First-principles data

Within scalar-relativistic Hartree-Fock, a free pair of neutral sodium and aluminum atoms (pair energy minus the sum of the isolated-atom energies, lowest state found) (remark: not checked against measurements) is found to have a pair interaction energy at an interatomic distance of 0.8 Å of 94.94 eV, a pair interaction energy at an interatomic distance of 0.9 Å of 58.34 eV, a pair interaction energy at an interatomic distance of 1 Å of 37.40 eV, a pair interaction energy at an interatomic distance of 1.1 Å of 25.10 eV, a pair interaction energy at an interatomic distance of 1.2 Å of 17.63 eV and a pair interaction energy at an interatomic distance of 1.3 Å of 12.88 eV.
Within DFT (r2SCAN), the Σ9 (552)/(-1-12) asymmetrical [1-10] tilt grain boundary in fcc aluminum (remark: this method missed its lab check) is found to have a grain boundary energy per unit area of 0.601 J m-2 and an area-normalised excess volume of 0.39 angstrom.
the gas-phase reaction [ZnH(OMe)]2 → 2 ZnH(OMe) was studied in CCSD(T)//PBE0-D3(BJ) (remark: not checked against measurements), where its heat of dissociation at 298 K equals 185.3 kJ/mol.
Within DFT (r2SCAN), the Y-vacancy pair (Y_{Al}–V_{Al}) in wurtzite AlN (P6_3mc) (total magnetic moment 2 μB for q = +1 and 3 μB for q = 0, metastable configuration at q = +1) (remark: the same atoms are lower as another defect; may be a broken-symmetry spin state; the spin is unsure) is found to have a mass-weighted lattice relaxation ΔQ between the +1 and 0 charge states of 1.64 amu^½ Å and a maximum displacement of any atom between the q = +1 and q = 0 geometries of 0.18 angstrom.
Within r²SCAN + harmonic transition-state theory, an O vacancy near the interface of La-doped HfO2/SiO2 on Si(001) (4.8 Å into the amorphous HfO2 from interface 2, the first interface of SiO2 with HfO2, total charge +1, reaction: H in the O vacancy → the vacancy + H on a nearby anion) (remark: one path at one site in one model; only H's modes are counted; no tunnelling; not checked against measurements) is found to have a KIE (kH/kD) of the forward reaction at 125 °C of 2.0 and a KIE (kH/kD) of the forward reaction at 400 °C of 1.6.
An O atom (bonded to 1 In and 3 Ga at 1.86 to 2.16 Å) in amorphous In-Ga mixed oxide with a molar In-to-Ga ratio of 1:2 (defect-free quenched configuration #1) was studied in DFT (r2SCAN) (remark: such values missed their lab check; a learned potential made the glass), where its ¹⁷O QCC (C_Q) equals 2.63 MHz and its asymmetry parameter η of the electric field gradient tensor equals 0.69.
In on Al's site in alpha-Al2O3 (R-3c) (charge 0, atom: O with 3 Al at 1.82 to 1.97 Å and 1 In at 2.02 Å, 2.0 Å from the defect) was studied in DFT (r2SCAN), where its ground-state Bader charge of O equals -1.56 e and its Δq_Bader(O) relative to the pristine bulk equals 0.11 e.
Within hybrid DFT (HSE06), a Bi-on-P substitution (Bi_{P}) in cubic ordered Ga0.25Al0.75P (P-43m) (ordered phase of the alloy) is found to have an E_ZPL (electron capture, initial charge +1) of 2.12 eV, a relaxation energy for electron capture in charge state +1 of 0.33 eV, an average phonon energy ⟨ħω⟩ for electron trapping at a defect of charge +1 of 31 meV, a lower-bound estimate of the Huang–Rhys parameter S for electron trapping in charge state +1 of 10.6, a classical electron capture barrier ΔEb (initial charge +1) of 2.38 eV and a PL band maximum ħω_max for radiative capture of a CBM electron in charge state +1 of 1.79 eV.